Computed values

compound & space group & case & functional & remark & electron effective mass [m_e] \\
\hline
γ-cesium tin bromide & - & - & DFT-PBEsol & doubtful & 0.65 \\
Be2YN2Cl & P-6m2 & -0.8% biaxial strain in the (0001) plane & GLLB-SC & - & 1.14 \\